Computed values

According to r²SCAN, BaCuZn in P-6m2 has an average QTAIM atomic volume of Ba of 29.2 Å3, an average QTAIM atomic volume of Cu of 24.9 Å3 and an average QTAIM atomic volume of Zn of 24.9 Å3. According to r²SCAN, Gd$_2$OsIrP$_2$O$_2$ in P-4m2 has an average QTAIM atomic volume of Gd of 15.2 Å3, an average QTAIM atomic volume of Os of 18.1 Å3, an average QTAIM atomic volume of Ir of 18.7 Å3, an average QTAIM atomic volume of P of 17.7 Å3 and an average QTAIM atomic volume of O of 12.7 Å3. At the r²SCAN level, SrAgSi in P-6m2 shows an average QTAIM atomic volume of Sr of 19.9 Å3, an average QTAIM atomic volume of Ag of 27.4 Å3 and an average QTAIM atomic volume of Si of 28.0 Å3. According to r²SCAN, Hf$_3$ZrPt$_{12}$ in P4/mmm has an average QTAIM atomic volume of Hf of 11.4 Å3, an average QTAIM atomic volume of Zr of 11.4 Å3 and an average QTAIM atomic volume of Pt of 17.7 Å3. According to r²SCAN, La$_2$ZnRhO$_6$ in R-3 has an average QTAIM atomic volume of La of 17.7 Å3, an average QTAIM atomic volume of Zn of 8.0 Å3, an average QTAIM atomic volume of Rh of 10.5 Å3 and an average QTAIM atomic volume of O of 11.6 Å3. At the r²SCAN level, Ca$_2$Ti$_6$O$_{11}$N$_2$ in Cm shows an average QTAIM atomic volume of Ca of 13.4 Å3, an average QTAIM atomic volume of Ti of 7.2 Å3, an average QTAIM atomic volume of O of 14.3 Å3 and an average QTAIM atomic volume of N of 15.0 Å3. According to r2SCAN+rVV10, C16H17BrO4 in P21 has an average QTAIM atomic volume of C of 9.4 Å3, an average QTAIM atomic volume of H of 6.8 Å3, an average QTAIM atomic volume of O of 16.1 Å3 and an average QTAIM atomic volume of Br of 33.7 Å3. According to r²SCAN, Ti$_5$P$_3$O in P6$_3$/mcm has an average QTAIM atomic volume of Ti of 9.5 Å3, an average QTAIM atomic volume of P of 19.4 Å3 and an average QTAIM atomic volume of O of 9.8 Å3.